4H-SiC, vanadium at the C position, 4H phase, V displaced from the quasi-cubic C site into an interstitial-vacancy-like geometry, +3 charge state, 1×10²⁰ defects per cm³, without phonon-electron scattering, isotropic average by HSE06 (partly with r²SCAN force constants) + T-matrix and Boltzmann transport (remark: the same calculation in r2SCAN missed its lab check on dopants that give free carriers; the defect's scattering is probably a little low; from a small supercell, whose images affect the defect strongly) → lattice thermal conductivity at 200 K 253 W/(m K), lattice thermal conductivity at 400 K 114 W/(m K), lattice thermal conductivity at 600 K 80.1 W/(m K)